Computed values

1. surface obtained by adding 4.7 HF units per nm² to clean Ge(100) with p(2×2) dimer buckling, recoil ejection of F from the surface, single trajectory, topmost F bonded to 1 surface Ge atom and given 5.554 eV of kinetic energy along the outward normal, 1.28 nm² supercell, T = 0 K: r2SCAN molecular dynamics maximum restoring force on the F atom 3.45 eV/Å, upward displacement of the F atom at maximum force 0.45 Å, emission angle with respect to the normal at the moment the fluorine escapes the surface 4 °, parallel kinetic energy E<sub>∥</sub> of F on clearing the surface 0.00 eV, kinetic energy of the substrate when F clears the surface 0.15 eV, Δr<sub>max</sub> of the slab atoms as the ejected F comes clear 0.32 Å